Simulation summary

Sn₃TiS₃Se₅ [Pm], freestanding sheet, number of layers: 2 / HSEsol+SOC (remark: doubtful) / ionization energy 6.5 eV
Pb₇Se₅Te₂ [C2/m], substitutional indium impurity at the lead site (site 1 of 4), 1 out of 21 / HSE06 / theoretical widest gap in the density of states around E_F 0.604 eV / theoretical occupied-unoccupied gap 0.000 eV